Q: What does PBEsol give for Au₂TlPb₂Sn (P4̄m2)?
A: The calculated density is 11.83 g/cc and the electronic density of states at the Fermi level N(E_F) is 0.45 per eV per atom.

Task: estimate the r2SCAN+rVV10 result for GeIr₂Se₂S (P2₁).
Answer: calculated density 10.48 g/cc, formation energy with respect to competing phases 52 meV atom⁻¹, atomization energy per atom 5.08 eV atom⁻¹ and electronic density of states at the Fermi level N(E_F) 0.06 per eV per atom

Q: What does r2SCAN+rVV10 give for BaZn2Sn2 (P4/nmm)?
A: The calculated density is 6.68 g/cc, the formation energy with respect to competing phases is -27 meV atom⁻¹, the atomization energy per atom is 3.00 eV atom⁻¹ and the electronic density of states at the Fermi level N(E_F) is 0.25 per eV per atom.
As measured, it has a density of 6.63 g/cm³ (CaBe2Ge2 type, measured density).

Task: estimate the r²SCAN result for NdRe2B2 (Fddd).
Answer: calculated density 11.59 g/cc, formation energy with respect to competing phases 119 meV atom⁻¹ and electronic density of states at the Fermi level N(E_F) 0.49 per eV per atom

Q: What does r²SCAN give for Lu₂AuN₂ (I4/mmm)?
A: The calculated density is 13.31 g/cc, the formation energy with respect to competing phases is 222 meV atom⁻¹, the atomization energy per atom is 5.76 eV atom⁻¹ and the electronic density of states at the Fermi level N(E_F) is 0.22 per eV per atom.

Task: estimate the r²SCAN result for calcite-type ScBO₃.
Answer: calculated density 3.44 g/cc, formation energy with respect to competing phases -18 meV atom⁻¹ and atomization energy per atom 7.02 eV atom⁻¹
In the lab, it shows a density of 3.45 g/cm³ (calcite type).

Task: estimate the r2SCAN+rVV10 result for AcCrO3 (Pm-3m).
Answer: calculated density 9.00 g/cc, formation energy with respect to competing phases -188 meV atom⁻¹ and atomization energy per atom 6.49 eV atom⁻¹

Q: What does r²SCAN give for Ti₂TaAu (Fm3̄m)?
A: The calculated density is 11.80 g/cc and the electronic density of states at the Fermi level N(E_F) is 0.646 per eV per atom.

Task: estimate the r2SCAN+D4 result for Ti₂O₃(C₂O₄) (P1̄).
Answer: calculated density 3.18 g/cc and formation energy with respect to competing phases 98 meV atom⁻¹

Q: What does r²SCAN give for KSCN (Cm)?
A: The calculated density is 1.63 g/cc and the atomization energy per atom is 4.55 eV atom⁻¹.
Measurements on KSCN (orthorhombic, Pbcm) find a density of 1.886 g/cm³ (287 K).

Task: estimate the optB86b-vdW result for CdHSI (Pmn21).
Answer: calculated density 4.79 g/cc and formation energy with respect to competing phases 11 meV atom⁻¹

Q: What does r2SCAN+rVV10 give for AgNO3 (P21/m)?
A: The calculated density is 4.82 g/cc, the formation energy with respect to competing phases is 39 meV atom⁻¹ and the atomization energy per atom is 3.60 eV atom⁻¹.
When AgNO3 (orthorhombic, Pbca) is measured, the density is 4.35 g/cm³.

Q: What does r²SCAN give for RbAu2Zn3 (P6/mmm)?
A: The calculated density is 8.77 g/cc, the formation energy with respect to competing phases is 73 meV atom⁻¹, the atomization energy per atom is 2.19 eV atom⁻¹ and the electronic density of states at the Fermi level N(E_F) is 0.21 per eV per atom.

Q: What does PBEsol give for MgOs2Si (Fm-3m)?
A: The calculated density is 13.52 g/cc and the electronic density of states at the Fermi level N(E_F) is 0.64 per eV per atom.

Q: What does PBEsol give for KLi₂BO₃ (Amm2)?
A: The calculated density is 1.81 g/cc.
When KLi2BO3 (Pnma) is measured, the density is 2.25 g/cm³ (single crystal, calculated from the measured cell, X-ray diffraction).

Task: estimate the r²SCAN result for Cs₂Li₅P₂ (P3̄m1).
Answer: calculated density 2.58 g/cc, formation energy with respect to competing phases 102 meV atom⁻¹, atomization energy per atom 2.32 eV atom⁻¹ and electronic density of states at the Fermi level N(E_F) 0.19 per eV per atom

Q: What does r²SCAN give for LiCoTaSe₄ (R3m)?
A: The calculated density is 7.00 g/cc, the atomization energy per atom is 4.27 eV atom⁻¹ and the electronic density of states at the Fermi level N(E_F) is 0.452 per eV per atom.

Task: estimate the r²SCAN result for ordered Cs₀.₅Rb₀.₅MgH₃ (Fm3̄m).
Answer: calculated density 3.12 g/cc and atomization energy per atom 2.19 eV atom⁻¹

Task: estimate the r2SCAN+D4 result for Ta₂O₃BrCl₃ (C2/m).
Answer: calculated density 4.78 g/cc and formation energy with respect to competing phases 11 meV atom⁻¹

Task: estimate the r²SCAN result for Li₆AlSn (P4/mmm).
Answer: calculated density 2.23 g/cc, formation energy with respect to competing phases 75 meV atom⁻¹, atomization energy per atom 2.28 eV atom⁻¹ and electronic density of states at the Fermi level N(E_F) 0.35 per eV per atom

Q: What does r2SCAN+rVV10 give for LaAgSb2 (Imm2)?
A: The calculated density is 7.70 g/cc, the atomization energy per atom is 4.10 eV atom⁻¹ and the electronic density of states at the Fermi level N(E_F) is 0.218 per eV per atom.

Task: estimate the r2SCAN+rVV10 result for Tl₃InMo₂O₈ (C2).
Answer: calculated density 6.67 g/cc, formation energy with respect to competing phases 83 meV atom⁻¹ and atomization energy per atom 4.83 eV atom⁻¹

Task: estimate the r2SCAN+rVV10 result for K₃Pd₃H₇ (Pmmm).
Answer: calculated density 4.30 g/cc, formation energy with respect to competing phases 42 meV atom⁻¹, atomization energy per atom 2.75 eV atom⁻¹ and electronic density of states at the Fermi level N(E_F) 0.10 per eV per atom

Task: estimate the r2SCAN+rVV10 result for KAgBeF₄ (I4̄).
Answer: calculated density 3.79 g/cc, formation energy with respect to competing phases 82 meV atom⁻¹ and atomization energy per atom 4.34 eV atom⁻¹

Task: estimate the r2SCAN+rVV10 result for LaGa₄ (I4/mmm).
Answer: calculated density 6.89 g/cc, formation energy with respect to competing phases -2 meV atom⁻¹, atomization energy per atom 3.84 eV atom⁻¹ and electronic density of states at the Fermi level N(E_F) 0.31 per eV per atom

Q: What does r2SCAN+rVV10 give for Rb₂Sn₂S₅ (Cmcm)?
A: The calculated density is 3.18 g/cc, the formation energy with respect to competing phases is 47 meV atom⁻¹ and the atomization energy per atom is 3.55 eV atom⁻¹.

Q: What does PBEsol give for Cs₂Au₃TlSb₂ (P3̄m1)?
A: The calculated density is 6.87 g/cc.

Q: What does r²SCAN give for Ba₂GaSbO₆ (Fm3̄m)?
A: The calculated density is 7.13 g/cc, the formation energy with respect to competing phases is -16 meV atom⁻¹ and the atomization energy per atom is 5.07 eV atom⁻¹.

Q: What does r²SCAN give for CsGa₃ (I4̄m2)?
A: The calculated density is 5.46 g/cc, the formation energy with respect to competing phases is -39 meV atom⁻¹ and the atomization energy per atom is 2.53 eV atom⁻¹.

Q: What does r²SCAN give for ZnCl2 (I-42d)?
A: The calculated density is 2.92 g/cc, the formation energy with respect to competing phases is -747 meV atom⁻¹ and the atomization energy per atom is 2.74 eV atom⁻¹.
In the lab, it shows a density of 2.91 g/cm³ (α). In the lab, ZnCl2 (phase not stated) shows a cohesive energy of 2.73 eV per atom (heats of formation).

Task: estimate the r2SCAN+rVV10 result for rhombohedral SbI₃ (R3̄).
Answer: calculated density 5.07 g/cc, formation energy with respect to competing phases -128 meV atom⁻¹ and atomization energy per atom 2.16 eV atom⁻¹
When SbI3 (R-3) is measured, the density is 4.85 g/cm³ (hexagonal, 297 K) and the cohesive energy is 1.73 eV per atom (heats of formation).

Task: estimate the r²SCAN result for ThSbTe (I4/mmm).
Answer: calculated density 8.83 g/cc, formation energy with respect to competing phases 24 meV atom⁻¹, atomization energy per atom 4.78 eV atom⁻¹ and electronic density of states at the Fermi level N(E_F) 0.37 per eV per atom